| crystal | space group | method | remark | B/G ratio | longitudinal sound velocity [km/s] | shear wave velocity [km/s] | average sound speed v_avg [km/s] | Debye characteristic temperature [K] | minimum lattice thermal conductivity κ_min [W/m-K] |
|---|---|---|---|---|---|---|---|---|---|
| Sc2AgSe | Cmcm, #63 | r2SCAN | metallic, and in good metals electrons carry most of the heat | 2.19 | 4.99 | 2.66 | 2.97 | 323 | 0.76 |